HSE06 on r²SCAN geometries run on a-In–Ga–Zn–O with cation ratio In:Ga:Zn = 10:1:1, In atom (bonded to 5 O; 3.31 Å from the defect) at two interstitial H from a split H2 (charge 0; as one H on metal and a hydroxyl; the metals nearest to either H are In at 1.9 Å, In at 2.0 Å, In at 2.5 Å, In at 2.6 Å and In at 2.7 Å) (remark: such values missed their lab check, which had only other elements; a learned potential made the glass) finished: quadrupole coupling C_Q of ¹¹⁵In = -398 MHz
r2SCAN run on amorphous In-Zn oxide (In:Zn = 2:1), In atom (bonded to 5 O; 3.19 Å from the defect) at interstitial H (charge -1; as a hydroxyl; nearest metals Zn at 2.4 Å, In at 2.8 Å, In at 2.9 Å, In at 3.0 Å and In at 3.1 Å) (remark: such values missed their lab check, which had only other elements; a learned potential made the glass; metals trap two of the electrons, and in HSE06 such forms are almost never as stable as charge +1) finished: quadrupole coupling C_Q of ¹¹⁵In = 120 MHz, field-gradient asymmetry η = 0.80